First-principles data

When InAl4GaN6 (Cm) is calculated with PBE+D3(BJ), the volume is 11.4 Å3/atom.

When neutral Mg on the Sn site in SnMg$_{3}$ (Pm$\bar{3}$m, #221) (32-atom cell) is calculated with LAK (remark: doubtful), the mean density of states in a window of roughly ±0.4 eV centred on E$_{F}$ is 0.403 states/eV per atom.

When Al$_{4}$Ni$_{3}$ (001) (C2/m, #12) (9.1 Å film) is calculated with GGA-PBE, the work function is 4.44 eV.

We ran GGA-PBE on a Cd substitutional on Li in Ta$_{2}$PbLi$_{2}$O$_{7}$ (I4/mmm, #139) (1 in 4) and found that its computed maximum gap around the Fermi energy is 2.550 eV and its computed energy gap between occupied and unoccupied states is 0.000 eV.

We ran GGA-PBEsol on ordered LiAl$_{0.5}$In$_{0.5}$Te$_{2}$ (I$\bar{4}$, #82) and found that its longitudinal wave velocity of the polycrystalline aggregate is 3.106 km s⁻¹, its shear sound speed (polycrystalline) is 1.581 km s⁻¹ and its elastic Debye temperature θ$_{D}$ is 167.9 K.

We ran r2SCAN meta-GGA on ScInN2 (C2/m) and found that its shortest interatomic distance is 2.241 Å.

When Ga$_{4}$Pt (Ccce, #68) is calculated with DFT-LDA (remark: doubtful: it includes the strain energy of another functional's geometry), the enthalpy of formation is -0.29 eV atom⁻¹.

When trigonal Te (0001) (P3$_{2}$21, #154) (9.9 Å film) is calculated with GGA-PBE, the ⟨d$_{NN}$⟩ is 2.817 Å, the film thickness (nucleus to nucleus) is 7.129 Å and the shortest interatomic distance is 2.733 Å.

When a neutral Al vacancy (next to 1 Ag and 11 Al) in AgAl6 (C2/m) (28-atom cell) is calculated with AM05, the mean density of states in a window of roughly ±0.4 eV centred on E$_{F}$ is 0.418 states/eV per atom.

We ran PW91 on 4H-Ag and found that its mean density of states in a window of roughly ±0.2 eV centred on E$_{F}$ is 0.279 states/eV per atom and its mean magnitude of the group velocity on the Fermi surface is 13.65 10⁵ m/s.

When neutral Pt on the Ti site in half-Heusler PtTiGe (24-atom cell, from the pure elements) is calculated with GGA-PBEsol (remark: doubtful: it includes the strain energy of another functional's geometry), the formation enthalpy is 3.94 eV.

When ZnSiN$_{2}$ (P3m1, #156) is calculated with PET-MAD-S 1.6 (machine-learned potential), the bulk modulus is 184 GPa.